Ag2MnF6 [P-3m1]
functional: r2SCAN meta-GGA
volume: 12 Å^3/atom